r2SCAN run on InGaZnO4 with an amorphous structure, O atom (bonded to 2 In and 2 Zn; 3.68 Å from the defect) at an O vacancy holding one H (charge -1; as H on metal; the missing O was bonded to 3 In and 1 Zn; nearest metals Zn at 1.5 Å, Zn at 1.7 Å, Zn at 1.8 Å, Zn at 2.4 Å and Zn at 3.2 Å) (remark: such values missed their lab check; a learned potential made the glass; metals trap two of the electrons, and in HSE06 such forms are almost never as stable as charge +1; includes a lasting rearrangement of the glass) finished: ¹⁷O NMR quadrupolar coupling parameter C_Q = 2.72 MHz, asymmetry η_Q of the quadrupole coupling tensor = 0.83
ωB97M-V//r²SCAN+rVV10 run on amorphous Ta2O5 surface bearing 4.7 OH groups per nm², MoO2Cl2 adsorbed on a full inhibitor layer of butylphosphonic acid (bound by BuPO3H2 + OH* → PC4H10O3* + H2O; 4.7 per nm²), supercell area of 1.27 nm² (remark: not checked against measurements; one patch of a glass that a learned potential made; the slab has a lower form) finished: molecular ΔE_ads (negative for binding) = -0.54 eV
optB88-vdW//rev-vdW-DF2 run on splitting of surface-bound MoO2Cl2 into surface-bound MoOCl2 and one oxygen adatom on the molybdenum/silicon-terminated (110) face of tetragonal MoSi2 (remark: the same calculation in rev-vdW-DF2 missed its lab check; it probably has a faster way to split) finished: E_TS − E_IS, with the adsorbed reactant as initial state = 0.41 eV, apparent activation energy relative to the gas-phase reactant = -3.33 eV
scalar-relativistic r²SCAN run on an isolated pair of neutral Cs and W atoms, lowest electronic state found, positive if the W end is positive finished: electric dipole moment μ(r = 0.4 Å) = 0.41 D, electric dipole moment μ(r = 0.45 Å) = 3.18 D, electric dipole moment μ(r = 0.5 Å) = 3.03 D, electric dipole moment μ(r = 0.6 Å) = -1.75 D, electric dipole moment μ(r = 0.7 Å) = -5.81 D, electric dipole moment μ(r = 0.8 Å) = -5.80 D
B2GP-PLYP-D3(BJ)//ωB97X-D3(BJ) run on the gas-phase dissociative electron attachment e⁻ + WF → W + F⁻ (remark: not checked against measurements; a ground state's spin is unsure) finished: thermodynamic threshold (T = 0 K) = 2.12 eV
r2SCAN run on beta-Ga2O3 [#12], O self-interstitial neighboring the O self-interstitial, defect charge +2, O site with CN = 3, host d(O–Ga) = 1.84–1.94 Å finished: O Bader charge averaged over 2 atoms located 0.7 Å from the center of the defect = -0.15 e, O Bader charge averaged over 2 atoms located 1.8 Å from the center of the defect = -0.62 e, Bader charge of one Ga atom 2.5 Å from the defect center (lower value of the 2 types at that distance) = 1.93 e, partial charge q from Bader analysis of one Ga atom 2.5 Å away from the defect center, the higher in signed value of 2 types there = 1.99 e, Bader charge of one O atom 2.5 Å from the defect center = -1.29 e, Bader charge of one Ga atom 2.6 Å from the defect center = 1.90 e
optB88-vdW on rev-vdW-DF2 geometries run on bare Au(111), ordered monolayer of the thiol C10H5F17S (R-SH → RS* + ½ H2, R = 1H,1H,2H,2H-perfluorodecyl), 2.29 molecules per nm², 1 per cell (remark: this kind of calculation missed its lab check; without the metal adatoms that real thiolates bind; such changes were mostly too negative; noisy by about 0.05 eV; without the herringbone reconstruction) finished: work function difference (coated minus uncoated) = -0.19 eV
r²SCAN ΔSCF on HSE06 geometries run on amorphous HfO2 on amorphous InGaZn4O7, added N atom (bonded to 1 N at 1.51 Å, 2 Zn at 1.97 to 1.98 Å and 1 Hf at 2.16 Å; 1.1 Å into the amorphous InGaZn4O7 from the interface) at an O vacancy with 2 N in place of 2 O beside it (charge +2; 0.8 Å into the amorphous InGaZn4O7 from the interface) in a stack (remark: atoms' shifts narrowly missed their lab check; one small model of the interface; includes a wider rearrangement of the stack; atoms move off their sites) finished: E_B(N 1s) with respect to the VBM of a-InGaZn4O7, calibrated with a single experimental peak = 396.00 eV
scalar-relativistic ωB97M-V run on isolated Ar⁰–Pb⁰ atom pair, lowest electronic state found, classical scattering, repulsive part of the potential, vs. center-of-mass energy (remark: not checked against measurements) finished: momentum-transport cross section for collisions at 100 eV = 4.94 Å², momentum-transport cross section for collisions at 300 eV = 2.95 Å², momentum-transport cross section for collisions at 1000 eV = 1.57 Å², momentum-transport cross section for collisions at 3000 eV = 0.802 Å²
LAK run on Al on Pt's site in a stack of monoclinic HfO2(010) between Pt(111) electrodes, in the electrode's outer plane at interface 1, at a site bonded to 1 O + 9 Pt, 9.4×10¹³ per cm² (remark: one site in one model; run without spin; not checked against measurements) finished: formation energy at the electrode's Fermi level (against fcc Al and fcc Pt) = -3.09 eV
HSE06 run on baddeleyite-type HfO2, Nb incorporated on the Hf sublattice neighboring an O vacancy defect, 4-fold Hf-coordinated O site, mean distance 2.20 Å, total magnetic moment 1 μB for q = -2 and 2 μB for q = -3, metastable configuration for q = -3 (remark: one charge would lose its carrier to a band; such energies were too low in their lab check) finished: vertical optical ionization energy, electron to the conduction band, initial charge state -3 = 0.81 eV
HSE06 run on (N_O + F) near the a-SiO2/a-InGaZnO4 interface (model 2), z = 1.5 Å into amorphous InGaZnO4, with z = 0 at interface 1 (remark: one site in one model; the glass itself may hold the carrier; includes a wider rearrangement of the stack; an unsure charge correction; its depth differs with its charge; this method missed its lab check) finished: +4/+3 trap level above the valence band edge of amorphous InGaZnO4 = 0.01 eV
a collision-limit estimate on PBE0-D3(BJ) run on gas-phase reaction Rh(thd)(cod) → Rh(thd) + cod, cod: 1,5-cyclooctadiene, thd: 2,2,6,6-tetramethyl-3,5-heptanedionato (remark: not checked against measurements; the functionals disagree widely; a ground state's spin is unsure) finished: log10 of the upper-bound first-order rate constant (s⁻¹) in the high-pressure limit at 200 °C = -20.1, log10 of the upper-bound first-order rate constant (s⁻¹) in the high-pressure limit at 300 °C = -12.9, log10 of the upper-bound first-order rate constant (s⁻¹) in the high-pressure limit at 400 °C = -7.9
r²SCAN+rVV10 run on tetragonal (P42/nmc) HfO2 with Ni on 3.12% of the cation sites and compensating vacancies on 1.56% of the O sites, stress-free, one quasi-random Hf31NiO63 cell (remark: the tetragonal cell is distorted, and is tetragonal only on average) finished: effective coordination number of Ni = 4.6, average bond length of Ni = 2.035 Å, effective coordination number of Hf = 6.6, average bond length of Hf = 2.129 Å, effective coordination number of O = 3.3, average bond length of O = 2.129 Å
HSE06 (relaxed in HSE06) run on substitutional F at the O site in a-InGaZnO with In:Ga:Zn = 2:1:2, O site, original bond lengths 1.97 Å (Zn), 2.04 Å (In), 2.09 Å (In), Fermi energy at the CBM, relative to ½F2 and ½O2 (remark: a learned potential made the glass; not checked against measurements; one site in one model) finished: energy required to form the defect in charge state +1 = -1.40 eV, energy required to form the defect in charge state -1 = 1.45 eV
LAK on r²SCAN geometries run on amorphous oxide with a metal composition of In:Ga:Zn = 1:3:2, Ga atom (neighbours O at 1.80, 1.82, 1.86 and 2.00 Å; nearest metal Ga at 3.02 Å; 2.46 Å from the defect) at interstitial H (charge +1; as a hydroxyl; nearest metals Ga at 2.5 Å, Ga at 2.6 Å, In at 2.9 Å, In at 3.3 Å and Zn at 3.5 Å) (remark: such values missed their lab check; a learned potential made the glass) finished: ⁷¹Ga quadrupole coupling constant (C_Q) = 35.7 MHz, asymmetry η_Q of the quadrupole coupling tensor = 0.67